Simulation summary

- I2 stacking fault on (0001) in a random wurtzite Zn0.667Mg0.333O alloy, segregation-free: r2SCAN rigid-body expansion along the fault-plane normal 0.052 angstrom
- clean (100) surface of TiN, N atom (bonded to 2 C) of intact adsorbed 1,2,4-triazole, surface coverage 0.86 nm⁻²: PBEsol ΔSCF on r2SCAN+rVV10 geometries (remark: its lab check passed, but had no case like this; a charge-transfer final state, so the main line may lie higher) N 1s BE (vs. EF, one-point calibration to experiment) 399.75 eV, N 1s binding energy shift relative to the substrate peak 2.32 eV
- one Ag adatom on free-standing monolayer 1H-MoS₂ with two S vacancies, one per face at the closest possible separation, under 2% biaxial tensile strain: rev-vdW-DF2 on r2SCAN+rVV10 geometries (remark: the same calculation in r2SCAN+rVV10 missed its lab check) E_ads at the most favorable site, referenced to the isolated atom, positive for binding 2.34 eV, penetration transition-state energy vs. free atom 0.53 eV, most favourable site energy, adatom on the perfect sheet taken as zero -1.78 eV, ΔETS for passing through the sheet (ref. adatom on pristine sheet) 1.09 eV
- reaction Zn(iPr-amd)* → Zn* + iPr-amd* on Cu(111), iPr-amd: N,N'-diisopropylacetamidinate: optB88-vdW//rev-vdW-DF2 (remark: this method puts whole depositions too far uphill) reaction energy for separately adsorbed reactants and products 0.39 eV
- hexagonal La₂O₃, chlorine incorporated on the oxygen sublattice (Cl(O)), Wyckoff position 1a, coordinated by 6 La and 6 O at 2.94 Å on average, most favourable growth limit, μ_Cl − μ_Cl(element) = -4.38 eV and μ_O − μ_O(element) = -6.12 eV: r2SCAN with HSE06 band edges (remark: a lower state may be missing; not checked against measurements) formation energy in the +1 charge state with the Fermi level at the valence band maximum -3.11 eV, formation energy ΔEf with the Fermi level at the center of the bandgap -0.47 eV
- antipolar orthorhombic (Pbca) ZrO2 with Ca on 3.12% of the cation sites and compensating vacancies on 1.56% of the O sites, clamped to the polar phase's (001) plane at 0% biaxial strain, in its own lowest orientation, one quasi-random Zr31CaO63 cell: HSE06 on r2SCAN+rVV10 geometries (remark: not checked against measurements) calculated bandgap energy (counting any defect levels) 5.2 eV
- N-decorated O vacancy near the interface of amorphous SiO₂ on amorphous InGaZnO₄ (interface model 2), z = 1.7 Å into amorphous SiO₂, with z = 0 at interface 1: HISS (remark: one site in one model; includes a wider rearrangement of the stack; not checked against measurements) ΔE of the passivation reaction with N₂ molecules as reference, EF = midgap of a-InGaZnO₄ (ΔE < 0 exothermic) 1.18 eV, passivation energy relative to NH₃ less 3/2 H₂, EF at midgap of amorphous InGaZnO₄ (negative if exothermic) 2.41 eV
- polar orthorhombic (Pca21) HfO₂ with Ca on 3.12% of the cation sites and compensating vacancies on 1.56% of the O sites, in-plane cell vectors of the polar phase's (001) plane scaled by +2% biaxial strain, own orientation of lowest energy, one special quasi-random Hf₃₁CaO₆₃ cell: r2SCAN+rVV10 mean Bader charge on Ca atoms 1.58 e, mean Bader charge on Hf atoms 2.73 e, mean Bader charge on O atoms -1.37 e
- P21/c HfO₂ with 12.5% of the cations replaced by Gd, charge-balanced by O vacancies at 3.12% site concentration, in-plane cell vectors of the polar phase's (001) plane scaled by +2% biaxial strain, own orientation of lowest energy, one special quasi-random Hf₂₈Gd₄O₆₂ cell: r2SCAN (remark: not checked against measurements) min(apc, bpc, cpc) 5.174 angstrom, median of the three pseudocubic lattice parameters 5.179 angstrom, longest pseudocubic lattice parameter 5.379 angstrom
- isolated Co atom on 2×1-reconstructed Si(100) with each dimer atom capped by one H: transition-state theory on HSE06//r2SCAN+rVV10 with r2SCAN+rVV10's prefactor (remark: the same calculation in r2SCAN+rVV10 missed its lab check on barriers; it lies within the top layers, so is no ordinary adatom) per-path rate constant for hopping in the lowest-barrier direction at 25 °C 7.3e-11 s⁻¹, per-path rate constant for hopping in the lowest-barrier direction at 100 °C 3.5e-06 s⁻¹, per-path rate constant for hopping in the lowest-barrier direction at 250 °C 0.79 s⁻¹, per-path rate constant for hopping in the lowest-barrier direction at 400 °C 730 s⁻¹
- Si–O cleavage reaction Si(OH)₃–OTi(OH)₃ + F⁻ in water (titanium silicate cluster model), 3 additional explicit H₂O, etchant at 1 mol L⁻¹, associative reaction path: r2SCAN-D4/SMD//B3LYP-D4 (remark: this method missed its lab check; the metal has fewer neighbors than in many solids, so may react far more easily than its film; the metal may hold too few waters; forms with a further bridge, which can be much lower, were left out) Gibbs free energy barrier at 25 °C (largest rise from the reactants or any preceding minimum) 51.2 kJ/mol, log10 k (Eyring, per bond, k in s⁻¹, 25 °C, 1 M etchant) 3.8
- silicon-rich hydrogenated amorphous silicon nitride (SiN:H) with 13% H (modelled as Si52N56H16), reaction Si-N + HF → Si-F + H-N of one molecule with one Si-N bond, at one 1.75 Å bond picked for a low transition state, with the attacked Si bonded to 3 N and 1 Si, and the leaving N to 3 Si at angles of 113° and 116° to the bond: r2SCAN+rVV10 (remark: barely checked against measurements; the glass is a bond-switching model; probably about 0.2 eV too low, to judge by coupled cluster on molecules; the attacked bond doesn't fully break) energy of the activated complex relative to the free gas and the bare glass -0.37 eV, transition-state energy above the molecule's lowest state beside the bond 0.43 eV
- hydroxylated m-HfO₂(1̄11) with 2.3 terminal OH, 2.3 bridging OH and 2.3 H₂O per nm², C atom (in CHO2; bonded to H and 2 O) of reacted HCOOH (split into CHO2 (on Hf) and H (on O)), surface coverage 0.76 nm⁻²: r2SCAN on r2SCAN+rVV10 geometries (remark: other products may be lower) ground-state q_Bader(C) 1.67 e
- WBr₃(ads) → WBr₂(ads) + Br(ads) on Si-terminated tetragonal WSi₂(112): harmonic transition-state theory on optB88-vdW//rev-vdW-DF2 (remark: the same calculation in rev-vdW-DF2 missed its lab check on barriers) decadic logarithm of the forward rate coefficient in s⁻¹ at 200 °C 10.4, decadic logarithm of the forward rate coefficient in s⁻¹ at 300 °C 10.8, decadic logarithm of the forward rate coefficient in s⁻¹ at 400 °C 11.0, log10 of the reverse reaction rate per site in s⁻¹ at unit coverages and 300 °C 8.1
- TaP [I4₁md, No. 109], isolated 1.71 nm thick (001) slab, 12-atomic-layer slab, asymmetrically terminated, topmost layer Ta: PBEsol on rescaled r2SCAN geometries (remark: functionals differ widely on its moments) N(EF) 0.480 states/(eV atom)
- a free-standing (101) film of 5 cation layers cut from tetragonal (P42/nmc) Hf0.5Zr0.5O2, indexed on a 3.6 × 3.6 × 5.2 Å cell, Hf and Zr in alternate planes, with 4 H2O taken up on each face per 45 Å² cell: r2SCAN+rVV10 (remark: not checked against measurements; it may have no barrier to the lower form; sensitive to the arrangement of H; only metastable) ⟨d_bond⟩ in cation layer 1 from the higher-E_vac face 2.124 angstrom, ⟨d_bond⟩ in cation layer 2 from the higher-E_vac face 2.145 angstrom, ⟨d_bond⟩ in cation layer 3 from the higher-E_vac face 2.145 angstrom, ⟨d_bond⟩ in cation layer 4 from the higher-E_vac face 2.145 angstrom, ⟨d_bond⟩ in cation layer 5 from the higher-E_vac face 2.123 angstrom
- gas-phase reaction Ge(iPr)4 → GeH(iPr)3 + propene: transition-state theory on r2SCAN-D4//PBE0-D3(BJ) (remark: not checked against measurements) log10 of the high-pressure-limit rate constant in s⁻¹ at 200 °C -25.4, log10 of the high-pressure-limit rate constant in s⁻¹ at 300 °C -18.4, log10 of the high-pressure-limit rate constant in s⁻¹ at 400 °C -13.5
- gas-phase reaction [GaH2(NEt2)]2 → 2 GaH2(NEt2): a collision-limit estimate on ωB97M-V//PBE0-D3(BJ) (remark: not checked against measurements) log10 of the upper limit to the high-pressure-limit rate constant (s⁻¹) at 200 °C -0.6, log10 of the upper limit to the high-pressure-limit rate constant (s⁻¹) at 300 °C 3.1, log10 of the upper limit to the high-pressure-limit rate constant (s⁻¹) at 400 °C 5.7
- SiH₃SiH₂ on CO-covered, Si-terminated CoSi₂(111) (CO coverage 3.6 nm⁻²), periodic surface cell of 1.12 square nanometres: rev-vdW-DF2 Bader charge on the adsorbate (net) 0.08 e, Δφ on adsorption -0.14 eV, highest harmonic vibrational frequency of the adsorbate 2164 cm^-1
- a-InGaZnO₄ slab with 6.9 surface OH per nm², reaction [C4H9S]* + MoO2Cl2 → Cl* + [C4H9S]MoO2Cl at a full inhibitor layer of butanethiol (bound by BuSH + OH* → C4H9S* + H2O; 5.2 per nm²), less one molecule per cell,, 1.16 nm² periodic slab model: r2SCAN+rVV10 (remark: not checked against measurements; one patch of a glass that a learned potential made; the separated products may be too high; the slab has a lower form) net reaction energy with reactants and products at infinite separation 0.14 eV
- gaseous InHEt2: PBE0-D3(BJ) interatomic distance between the central indium atom and the hydrogen atom of the ligand 1.742 angstrom, interatomic distance between the central indium atom and the carbon atom of the ligand 2.172 angstrom, intrinsic atomic orbital charge on the central In 0.80 e, q(In) of the central atom from Bader analysis 1.16 e
- product complex of the gas-phase ligand exchange Rh(CH2CHCH2)3 + SiH3N(CH3)2 → Rh(CH2CHCH2)2(N(CH3)2) + SiH3CH2CHCH2, singlet state: r2SCAN-D4//ωB97X-D3(BJ) (remark: not checked against measurements) enthalpy change from the free reactants at 298 K 84.2 kJ/mol
- clean Si(001)-2×1, with one Sn atom just under the site, reaction SiH4(g) → SiH3* + H* (dissociative adsorption) at the two atoms of one dimer (bare Si and bare Si), 2.36 nm² cell: r2SCAN+rVV10 (remark: not checked against measurements) adsorption energy of the reactant before it reacts (negative values mean binding) -0.38 eV, reaction energy ΔE, separated reactants → product -2.26 eV
- bare Ru(0001), reaction MoCl5 → MoCl4* + Cl* at a full inhibitor layer of pyridine (bound by pyridine → pyridine*; 2.5 per nm²), 1.57 nm² cell: r2SCAN+rVV10 (remark: includes a rearrangement of the surface; the inhibitors move aside, over an unknown barrier) Bader partial charge on the reacting Mo atom in the transition-state structure 1.47 e, Bader partial charge on the reacting Cl atom in the transition-state structure -0.53 e